Computed values

Mg3Y3RhAgCu [P3] was studied in BLYP, where its electronic DOS in a window of about ±0.4 eV centered on the Fermi energy equals 0.774 states/eV per atom.
Within hybrid DFT (HSE06), F on the Cl site (next to 1 Ag) in AgAuCl6Cs2 [I4/mmm] (1 out of 24) is found to have a theoretical largest Eg near the Fermi energy of 1.995 eV and a theoretical energy of the lowest unoccupied state relative to the highest occupied state of 1.448 eV.
Within DFT-PBEsol, Zr4Cd2O [P-1] is found to have a volume of 18.8 A^3/atom.
A neutral Mg vacancy defect (site 2 of 2) in FeGeMg2Rh4 [P4/mmm] (32-site supercell) was studied in r2SCAN+rVV10, where its electronic DOS in a window of about ±0.4 eV centered on the Fermi energy equals 0.327 states/eV per atom, its DOS spin polarization near EF equals 1.60 %, its cell spin magnetic moment equals 18.51 Bohr magnetons and its largest atomic spin magnetic moment equals 3.533 Bohr magnetons.
Within DFT (LDA), vanadium on the Sn site in GeS2Se4Sn2 [C2/m] (1 out of 6) is found to have a theoretical energy of the lowest unoccupied state relative to the highest occupied state of 0.000 eV.
Within MACE-MPA-0 (machine-learned potential), a (010)-oriented surface of Hf2S3 [C2/m] (thickness t = 5.3 Å) is found to have a γ_surf of 0.55 J/m².
A (010)-oriented surface of CuK2NbSe4 [Fddd] (thickness t = 16.7 Å) was studied in HISS, where its theoretical direct band gap equals 2.455 eV.
Ga2Se2Te [I4_1md] was studied in hybrid DFT (HSE06), where its theoretical electronic band gap equals 2.66 eV.
Cd substituting for In (site 1 of 2) in In3Te4 [R-3m] (1 in 12) was studied in HSE06+D3(BJ) (remark: doubtful), where its electronic DOS in a window of about ±0.4 eV centered on the Fermi energy equals 0.176 states/eV per atom.
The (001) surface of Ca5Au2 [C2/c] (7.6 Å film) was studied in r2SCAN+D3(BJ)-ATM, where its electronic DOS in a window of about ±0.2 eV centered on the Fermi energy equals 0.707 states/eV per atom.
A neutral P vacancy defect (next to 2 Al and 2 Ga) in Al4Ga3P7 [R3] (28-site supercell) was studied in DFT (LDA) (remark: doubtful), where its cell spin magnetic moment equals 0.161 Bohr magnetons and its largest atomic spin magnetic moment equals 0.039 Bohr magnetons.
Within DFT (r2SCAN), Sb on the P site in PRhTa [Pnma] (1 out of 8) is found to have an electronic DOS in a window of about ±0.4 eV centered on the Fermi energy of 0.494 states/eV per atom.
A (100)-oriented surface of Ag2AuIn [I-4m2] (thickness t = 6.3 Å) was studied in MS1 (remark: doubtful: it includes the strain energy of another functional's geometry), where its γ_surf equals 0.88 J/m².
Nb on the W site (next to 10 Si) in GeSi7TaW3 [P4mm] (16.7% Nb substitution) was studied in rev-vdW-DF2, where its electronic DOS in a window of about ±0.4 eV centered on the Fermi energy equals 0.232 states/eV per atom.
Br2Cl4Cs2LaNa [I4/mmm] was studied in SevenNet-l3i5+D3(BJ) (machine-learned potential) (remark: doubtful: the cell and its end members may not have kept one structure), where its ΔH_mix relative to Cs2NaLaCl6 (I4/mmm) and Cs2NaLaBr6 (I4/mmm) equals 2.212 meV/atom.
F on the O site (site 1 of 3) in Ba5LiNb4O15 [R-3m] (1 out of 15) was studied in SevenNet-0 (machine-learned potential), where its substitution energy equals 0.34 eV.
Within hybrid DFT (HSE06), a neutral Sc vacancy defect (site 5 of 5) in HfMgSc14 [P4/mmm] (32-site supercell) is found to have an electronic DOS in a window of about ±0.4 eV centered on the Fermi energy of 1.193 states/eV per atom.
Within DD-RSH-CAM, a neutral Y-on-Na antisite (site 2 of 2) in Na2YTlBr6 [R3] (40-atom cell) is found to have a theoretical largest Eg near the Fermi energy of 4.622 eV.
Within v2-sregTM, CaCu6Si2 [P4/mmm] is found to have an electronic DOS in a window of about ±0.4 eV centered on the Fermi energy of 0.298 states/eV per atom.
Within DFT-PBEsol, the (100) surface of Hf4CN [I41md] (11.3 Å film) is found to have a theoretical electronic band gap of 0.00 eV.
CNb6P2 [C2/m] was studied in hybrid DFT (HSE06) (remark: doubtful: it includes the strain energy of another functional's geometry), where its formation energy per atom equals -0.89 eV atom⁻¹.
Within DFT-PBEsol, a neutral In-on-Ga antisite (site 2 of 2) in ScInGaN3 [C2] (36-atom cell, from the pure elements) is found to have a defect formation energy of 0.71 eV.
CdGeSe4Tl2 [I-42m] was studied in rMS-RPBEl, where its theoretical electronic band gap equals 1.00 eV. When it is measured, the band gap is 1.71 eV (tetragonal).
The (010) surface of KTlCdSnTe4 [I222] (8.4 Å film) was studied in hybrid DFT (HSE06), where its theoretical electronic band gap equals 2.18 eV.